Calculated properties

| compound | symmetry | system | theory | length of the most stretched Nb–O bond at 0% compressive strain [angstrom] | length of the most stretched Nb–O bond at 0.8% compressive strain [angstrom] | length of the most stretched Nb–O bond at 2% compressive strain [angstrom] | length of the most stretched Nb–O bond at 4% compressive strain [angstrom] | length of the most stretched Nb–O bond at 6% compressive strain [angstrom] | length of the most stretched Nb–O bond at 8% compressive strain [angstrom] |
|---|---|---|---|---|---|---|---|---|---|
| LiNbO3 | R3c | LiNbO3 prototype, [0001] compression, all other stresses zero | r²SCAN | 2.135 | 2.129 | 2.120 | 2.106 | 2.094 | 2.086 |